DFT results

Calculations on monoclinic ZnPd2Sr2 (C2/c) with DFT-r2SCAN yield a single-crystal elastic constant C11 of 83.6 GPa, a single-crystal elastic constant C12 of 36.3 GPa, a single-crystal elastic constant C13 of 44.3 GPa, a single-crystal elastic constant C22 of 80.4 GPa, a single-crystal elastic constant C23 of 38.5 GPa and a single-crystal elastic constant C33 of 80.9 GPa.
Calculations on monoclinic Sn2GaBa8 (C2/m) with DFT-r2SCAN yield a single-crystal elastic constant C11 of 27.7 GPa, a single-crystal elastic constant C12 of 11.9 GPa, a single-crystal elastic constant C13 of 9.0 GPa, a single-crystal elastic constant C22 of 34.1 GPa, a single-crystal elastic constant C23 of 11.3 GPa and a single-crystal elastic constant C33 of 23.8 GPa.